Simulation summary

Calculations on the Na_Mg–Li_Mg center in magnesium oxide [Fm-3m] (charge 0, spin 1, about C2v symmetry, nucleus: Mg with 6 O at 2.03 to 2.13 Å, 2.03 Å from the atom with the most spin, mean of 2 alike) with DD-PBE0 on HSE06 geometries (remark: HSE06, which gave the structure, may spread the hole too far; the isotropic part lacks core polarization) yield an A_iso(²⁵Mg) of 1.88 MHz and an anisotropic ²⁵Mg hyperfine coupling constant b (A∥ = a + 2b) of -0.24 MHz.